First-principles data

V3SBr4Cl3 (Cm) by r2SCAN+U+rVV10 -> shortest V–S distance 2.34 Å, shortest V–Cl distance 2.37 Å, shortest V–Br distance 2.52 Å
Ti6ZnGa2 (C2/m) by r2SCAN meta-GGA -> shortest Ti–Ga distance 2.72 Å, shortest Ti–Zn distance 2.73 Å
Pt4Y3Si6 (P2_1/m) by r2SCAN meta-GGA -> shortest Pt–Si distance 2.37 Å, shortest Y–Si distance 2.96 Å
MgIrGa2 (P21/c) by r2SCAN meta-GGA -> shortest Ir–Ga distance 2.49 Å, shortest Mg–Ir distance 2.77 Å
L10 GaTi (P4/mmm) by r2SCAN meta-GGA -> shortest Ti–Ga distance 2.79 Å
PtBa4O (C2/c) by r2SCAN+rVV10 -> shortest Ba–O distance 2.49 Å, shortest Ba–Pt distance 3.15 Å
PtSe2Cl2 (C2/m) by r2SCAN+rVV10 -> shortest Pt–Cl distance 2.33 Å, distance between nearest selenium atoms 2.39 Å
Fe2ZnCsCl8 (C2/m) by r2SCAN+U+rVV10 -> shortest Fe–Cl distance 2.22 Å, shortest Zn–Cl distance 2.41 Å, shortest Cs–Cl distance 3.47 Å